crystal	space group	system	functional	remark	result
Mg$_6$CoSn$_2$	P$\bar{6}$2m	copper incorporated on the magnesium sublattice (13-fold site), 1 in 18	r2SCAN+rVV10	-	DOS near E$_F$ (about ±0.4 eV) 0.404 states/eV per atom
VNbO4	I-4m2	Sn substituting for Nb, 20% Sn	GGA-PBEsol	-	DOS near E$_F$ (about ±0.4 eV) 0.492 states/eV per atom; near-E$_F$ spin polarization 87.69 %; total magnetization of the cell 8.878 μB; largest local magnetic moment (spin contribution) 1.453 μB
FeCoHfSi2	I-4m2	-	HISS	-	DOS near E$_F$ (about ±0.4 eV) 0.248 states/eV per atom
La$_3$RhPt$_2$In$_3$	P31m	neutral indium vacancy, 27-atom cell	r2SCAN+rVV10	-	DOS near E$_F$ (about ±0.4 eV) 0.688 states/eV per atom
ZrWTi$_3$C$_5$	R3m	-	HSE	-	DOS near E$_F$ (about ±0.4 eV) 0.182 states/eV per atom
CaY$_2$HfAs$_4$	P2/m	neutral arsenic vacancy (next to 2 Ca, 1 Hf and 3 Y), 32-atom cell	HSE	-	DOS near E$_F$ (about ±0.4 eV) 0.192 states/eV per atom
Pd$_6$AgBi	P4/mmm	-	r²SCAN	-	DOS near E$_F$ (about ±0.4 eV) 0.707 states/eV per atom; isotropic shear modulus μ (Hill approximation) 30.90 GPa; isotropic Young's modulus in the Voigt–Reuss–Hill (VRH) scheme 86.79 GPa; C11 226.4 GPa; C12 93.32 GPa; C13 137.3 GPa
Nb$_3$Mo$_{13}$	Pm$\bar{3}$m	-	r2SCAN+SOC	-	DOS near E$_F$ (about ±0.4 eV) 0.471 states/eV per atom
Ta$_2$Co$_3$Ni$_3$Al$_4$	I4/mmm	-	GGA-PBEsol	-	DOS near E$_F$ (about ±0.4 eV) 0.680 states/eV per atom; isotropic shear modulus μ (Hill approximation) 84.03 GPa; isotropic Young's modulus in the Voigt–Reuss–Hill (VRH) scheme 221.0 GPa; highest Γ-point phonon frequency of the simulation cell 390.6 cm⁻¹; ΔE$_{mix}$ vs. P4/mmm TaCo$_3$Al$_2$ and P4/mmm TaNi$_3$Al$_2$ 9.596 meV per atom; Poisson's ratio from the Hill-averaged bulk and shear moduli 0.315
Sr$_4$GaSi$_3$	Pmm2	-	HSE	-	DOS near E$_F$ (about ±0.4 eV) 0.256 states/eV per atom
Mg2RhSi	P63/mmc	neutral Mg vacancy, 32-atom cell	HSE	doubtful	DOS near E$_F$ (about ±0.4 eV) 0.277 states/eV per atom
stannite-type Cu$_2$MnGeSe$_4$	-	neutral lithium interstitial defect, 32-atom cell	optPBE-vdW	-	DOS near E$_F$ (about ±0.4 eV) 0.187 states/eV per atom; near-E$_F$ spin polarization -31.43 %; total magnetization of the cell 18.99 μB; largest local magnetic moment (spin contribution) 4.092 μB